Simulation summary

Crystal  System  Functional  Remark  Electric quadrupole coupling constant C_Q of the ²H nucleus [MHz]  Asymmetry parameter η of the electric field gradient tensor
a-InGaZnO₄ (cooling rate 3 K/ps)  H atom (of a hydroxyl; nearest O at 0.990 and 1.84 Å; its O has Zn at 2.02 Å (which has 4 O), In at 2.17 Å (5 O), In at 2.32 Å (5 O)) at interstitial H (charge -1; as a hydroxyl; nearest metals In at 2.5 Å, Zn at 2.6 Å, In at 2.6 Å, Ga at 2.8 Å and Zn at 2.8 Å)  LAK on r2SCAN geometries  such values missed their lab check, which had only other elements; a learned potential made the glass; it may ionize in a larger cell; metals trap two of the electrons, and in HSE06 such forms are almost never as stable as charge +1  0.219  0.05